DFT results

At the PET-OMAD-S (machine-learned potential) level, tetragonal ZnCu3V2 in P4/mmm shows a G_Hill of 54.11 GPa, a VRH Young's modulus of 145.5 GPa, a second-order elastic constant C11 of 224.1 GPa, a second-order elastic constant C12 of 102.9 GPa, a second-order elastic constant C13 of 132.6 GPa and a second-order elastic constant C33 of 220.1 GPa.
At the HSE06 level, hexagonal PdCaO3 in P6_3mc shows a V/N of 13.7 Å³ per atom.
According to optB86b-vdW, hexagonal Rh3Ta in P6_3/mmc has an electronic density of states near the Fermi level (within about 0.2 eV) of 0.677 states/eV per atom.
According to HSE06, HfZrO4 in Pmn21 has a theoretical VBM–CBM gap of 4.66 eV.
At the PET-OMat-S+D3(BJ) (machine-learned potential) level, W2S3Te in P3m1 (+2% uniaxial strain along [11-20]) shows an energy difference ΔE with respect to the unstrained lattice of 4.421 meV/atom and an applied uniaxial stress (σ > 0 for tension) of 3.611 GPa.
At the PBEsol level, rhombohedral ordered In0.25Ga0.5Al0.25Sb in R3m shows a V/N of 30.2 Å³ per atom.
At the LDA level, KNaTl2O2 in Cm shows a V/N of 20.1 Å³ per atom.
According to PET-MAD-S 1.6 (machine-learned potential), rhombohedral Ra2AsI in R-3m (remark: without LO-TO splitting) has a highest phonon wavenumber at q = 0 (without LO–TO splitting) of 133 cm-1.
At the PBEsol level, tetragonal YLa2Mg in P4mm shows a formation energy per atom of -0.04 eV/atom.
According to HSE06, RhPdO2 in R-3m has an electronic density of states near the Fermi level (within about 0.4 eV) of 0.098 states/eV per atom.
According to HSE06, monoclinic AlSn3Ca2 in Cm has a theoretical VBM–CBM gap of 0.00 eV.
According to HISS, FeRh3Al2 in P4/mmm has an electronic density of states near the Fermi level (within about 0.2 eV) of 0.167 states/eV per atom, a spin polarization around the Fermi energy of 8.57 % and a maximum site-projected spin moment of 3.779 μB.